DFT (PBE) run on orthorhombic Ru2NiAl3 [Pmmm], uniaxial [100] strain of +2.25% finished: calculated band gap = 0.00 eV